Simulation summary

Crystal; measured; Theory; Remark; Result
TiAl on AlP(001); -; r2SCAN with HSE06 band edges; "this method failed a lab check: a barrier's change between two contacts on one III–V crystal; this method failed a lab check: a barrier's change between two nitrides or other such compounds on Si or Ge"; "electron injection barrier 0.607 eV; hole injection barrier 1.65 eV"
BP(001)/Yb interface; -; r2SCAN with HSE06 band edges; "this method failed a lab check: a barrier's change between two contacts on one III–V crystal; this method failed a lab check: a barrier's change between two nitrides or other such compounds on Si or Ge"; "electron injection barrier 0.770 eV; hole injection barrier 1.18 eV"
film of Ta(110) on tetragonal zirconia-type HfO2(101); -; r2SCAN+rVV10 with HSE06 band edges; -; electron injection barrier 2.00 eV
ZnS(110)/V3Si interface; -; r2SCAN with HSE06 band edges; "this method failed a lab check: a barrier's change between two contacts on one III–V crystal; this method failed a lab check: a barrier's change between two nitrides or other such compounds on Si or Ge"; "electron injection barrier 1.98 eV; hole injection barrier 1.37 eV"
film of Mo(110) on Y2O3(110); -; r2SCAN+rVV10 with HSE06 band edges; -; electron injection barrier 2.00 eV
β-MoTe2(001)/BaGeF6(11-20); -; r2SCAN+rVV10 with HSE06 band edges; this method failed a lab check: a barrier's change between two metals on one substrate; "electron injection barrier 2.66 eV; hole injection barrier 5.90 eV"
Ni2Ge(001)/AlN(10-10); -; r2SCAN+rVV10 with HSE06 band edges; this method failed a lab check: a barrier's change between two metals on one substrate; "electron injection barrier 3.35 eV; hole injection barrier 2.30 eV"
monolayer MoSSe (Se side down) on HfN(100); -; r2SCAN+rVV10 with HSE06 band edges; this method failed a lab check: a barrier's change between two contacts, against spectra; "electron injection barrier 0.385 eV; hole injection barrier 1.56 eV"
Al(111)/Rh2O3(001); -; r2SCAN+rVV10 with HSE06 band edges; this method failed a lab check: a barrier's change between two metals on one substrate; "electron injection barrier 1.01 eV; hole injection barrier 1.55 eV"
Ti5Ge3 on CdSe(0001); -; r2SCAN with HSE06 band edges; "this method failed a lab check: a barrier's change between two contacts on one III–V crystal; this method failed a lab check: a barrier's change between two nitrides or other such compounds on Si or Ge"; "electron injection barrier -0.691 eV; hole injection barrier 2.11 eV"
HfSiS(001)/ZnGa2S4(100); -; r2SCAN+rVV10 with HSE06 band edges; this method failed a lab check: a barrier's change between two metals on one substrate; "electron injection barrier 0.449 eV; hole injection barrier 3.12 eV"
Fd-3m MgCu2(111) on Fm-3m CaSe(100); -; r2SCAN+rVV10 with HSE06 band edges; this method failed a lab check: a barrier's change between two metals on one substrate; "electron injection barrier 0.816 eV; hole injection barrier 2.03 eV"
TiH2(101)/MgGeN2(010), fit 3; -; r2SCAN+rVV10 with HSE06 band edges; this method failed a lab check: a barrier's change between two metals on one substrate; "electron injection barrier 1.63 eV; hole injection barrier 2.53 eV"
1L WSi2N4 on a VS2 electrode; -; r2SCAN+rVV10 with HSE06 band edges; this method failed a lab check: a barrier's change between two contacts, against spectra; "electron injection barrier 2.34 eV; hole injection barrier 0.355 eV"
P63/mmc Hf(10-10) on P42/mnm ZnSb2O6(101); -; r2SCAN+rVV10 with HSE06 band edges; this method failed a lab check: a barrier's change between two metals on one substrate; "electron injection barrier -0.390 eV; hole injection barrier 3.20 eV"
PtAl(100)/AlGaN2(110) [wurtzite (10-10)], fit 2; -; r2SCAN+rVV10 with HSE06 band edges; this method failed a lab check: a barrier's change between two metals on one substrate; "electron injection barrier 2.08 eV; hole injection barrier 2.31 eV"
Pt(110)/V2MoO8(010); -; r2SCAN+rVV10 with HSE06 band edges; this method failed a lab check: a barrier's change between two metals on one substrate; "electron injection barrier -0.0192 eV; hole injection barrier 1.97 eV"
Au(100)/CaS(100); -; r2SCAN+rVV10 with HSE06 band edges; this method failed a lab check: a barrier's change between two metals on one substrate; "electron injection barrier 1.46 eV; hole injection barrier 1.94 eV"
CdSe(10-10)/TaB2 interface; -; r2SCAN with HSE06 band edges; "this method failed a lab check: a barrier's change between two contacts on one III–V crystal; this method failed a lab check: a barrier's change between two nitrides or other such compounds on Si or Ge"; "electron injection barrier -0.372 eV; hole injection barrier 1.79 eV"
Au(111)/ZnAl2O4(111); -; r2SCAN+rVV10 with HSE06 band edges; this method failed a lab check: a barrier's change between two metals on one substrate; "electron injection barrier 3.83 eV; hole injection barrier 2.21 eV"
SiGe(110)/PtGe interface; -; r2SCAN with HSE06 band edges; -; "electron injection barrier 1.08 eV; hole injection barrier -0.0454 eV"
Ti2GaN(0001)/AlN(0001)B, fit 3; -; r2SCAN+rVV10 with HSE06 band edges; this method failed a lab check: a barrier's change between two metals on one substrate; "electron injection barrier 1.04 eV; hole injection barrier 4.60 eV"
1L GeSe on a Ru(0001) electrode; -; r2SCAN+rVV10 with HSE06 band edges; "the sheet didn't stay whole; this method failed a lab check: a barrier's change between two contacts, against spectra"; "electron injection barrier 0.877 eV; hole injection barrier 0.993 eV"
InGaAs2(001)/Au interface; -; r2SCAN with HSE06 band edges; "this method failed a lab check: a barrier's change between two contacts on one III–V crystal; this method failed a lab check: a barrier's change between two nitrides or other such compounds on Si or Ge"; "electron injection barrier 0.0865 eV; hole injection barrier 0.432 eV"
BiTi8O7(010)/BaCl2(001); -; r2SCAN+rVV10 with HSE06 band edges; this method failed a lab check: a barrier's change between two metals on one substrate; "electron injection barrier 2.74 eV; hole injection barrier 3.51 eV"
ZrN(100)/CaO(100); -; r2SCAN+rVV10 with HSE06 band edges; this method failed a lab check: a barrier's change between two metals on one substrate; "electron injection barrier 0.653 eV; hole injection barrier 4.66 eV"
Cu(100)/Si2N2O(110); -; r2SCAN+rVV10 with HSE06 band edges; this method failed a lab check: a barrier's change between two metals on one substrate; "electron injection barrier 4.02 eV; hole injection barrier 2.63 eV"
film of Pt(001) on Y2SiO5(−111); -; r2SCAN+rVV10 with HSE06 band edges; -; electron injection barrier 3.65 eV
Pt(100)/SrBi2Ta2O9(100); Pt on SrBi2Ta2O9: Schottky barrier for electrons 0.83 eV; r2SCAN+rVV10 with HSE06 band edges; this method failed a lab check: a barrier's change between two metals on one substrate; "electron injection barrier 1.55 eV; hole injection barrier 2.19 eV"
InAs(100)/PtGe2 interface; -; r2SCAN with HSE06 band edges; "this method failed a lab check: a barrier's change between two contacts on one III–V crystal; this method failed a lab check: a barrier's change between two nitrides or other such compounds on Si or Ge"; "electron injection barrier -0.298 eV; hole injection barrier 0.547 eV"
Ta(110) on LiTaO3(11−20) (lithium niobate structure); -; r2SCAN+rVV10 with HSE06 band edges; -; electron injection barrier 1.18 eV
monolayer ZrSe2 on Cu(111); -; r2SCAN+rVV10 with HSE06 band edges; this method failed a lab check: a barrier's change between two contacts, against spectra; "electron injection barrier 0.222 eV; hole injection barrier 0.820 eV"